DFT results

## AlAg3Au4 in P4/mmm, #123, (110)-oriented surface, 10.5 Å thick film
rMS-RPBEl results
work function: 4.42 eV

## PtPd5 in C2/m, (100) surface, 9.0 Å film
DFT-LDA results
work function: 5.64 eV

## AlCo2Ru, (110)-oriented film, thickness ≈ 8 Å, Ti substituted for the outermost Al
r2SCAN meta-GGA results
remark: doubtful
work function: 4.58 eV

## Cu2SrAs2, (100)-oriented film, around 11 Å in thickness, indices relative to the ordered structure's axes
HISS results
work function: 4.14 eV

## TiNi in Pnma, #62, (010)-oriented surface, 8.1 Å thick film
r2SCAN meta-GGA results
work function: 4.40 eV

## Ca2LaCu4Ga2 in C2/m, (001) surface, 16.1 Å film
vdW-DF-C09 results
work function: 1.89 eV

## Zr2PtSi2 in Immm, (100) surface, 3.8 Å film
HSE12 results
remark: doubtful
work function: 3.73 eV

## WNb3CN3 in P3m1, #156, (11-20)-oriented surface, 7.3 Å thick film
r2SCAN meta-GGA results
work function: 4.23 eV

## Sc2Hf3N4 in P-3m1, (10-10) surface, 11.0 Å film
WC results
work function: 3.06 eV

## SrZn2GeSi in I4mm, (100) surface, 6.5 Å film
r2SCAN meta-GGA results
work function: 3.83 eV

## Zn4IrY5 in P4/mmm, #123, (110)-oriented surface, 7.4 Å thick film
DFT-LDA results
work function: 3.10 eV

## Al3Cr in P63/mmc, #194, (0001)-oriented surface, 4.5 Å thick film
DFT-LDA results
remark: doubtful
work function: 4.82 eV

## SnCo2Zr2, (100)-oriented film, ~11 Å thick, indexed on the ordered crystal's axes, outermost Co replaced by Ir
r2SCAN meta-GGA results
work function: 3.53 eV

## AlPt4Sc2Ge in Amm2, #38, (010)-oriented surface, 5.3 Å thick film
optB88-vdW results
work function: 3.99 eV

## SnAgDy in P63mc, #186, (10-10)-oriented surface, 4.1 Å thick film
r2SCAN meta-GGA results
work function: 3.97 eV

## Nb5WMn4 in P4/mmm, (101) surface, 12.0 Å film
vdW-DF2 results
work function: 3.69 eV

## IrMnTaTi, (110)-oriented film, thickness ≈ 9 Å, Co substituted for the outermost Ir
DFT (PBEsol) results
work function: 4.49 eV

## Sn2TaS4Se2 in Cm, #8, ultrathin sheet, 1-layer slab
rVV10 results
remark: doubtful
work function: 5.57 eV

## CuCo8 in I4/mmm, #139, (001)-oriented surface, 5.2 Å thick film
DFT (PBEsol) results
work function: 4.86 eV

## Al3CuY2 in Cm, #8, (010)-oriented surface, 8.9 Å thick film
r2SCAN meta-GGA results
work function: 3.89 eV

## Nb4AuSiC2 in P-6m2, (11-20) surface, 6.3 Å film
HSEsol results
work function: 3.76 eV

## Sr2O5I in C2, #5, (001)-oriented surface, 11.3 Å thick film
vdW-DF2 results
work function: 3.59 eV

## CuO2Br, (11-20) film, about 9 Å thick (on the ordered crystal's own axes), with Ni for the outermost Cu
r2SCAN meta-GGA results
remark: doubtful
work function: 5.95 eV

## SnPt2LaP in P4/nmm, #129, (110)-oriented surface, 8.9 Å thick film
DFT (PBEsol) results
work function: 4.09 eV